Crystal  Space group  Theory  Result
La3IrAl3Si2  P-62m  r2SCAN  mean imaginary dielectric constant ε₂ due to interband transitions at wavelengths of 800 to 2500 nm 16
YFeSbO6  P312  r²SCAN+U  magnetic moment per atom 0.44 μB per atom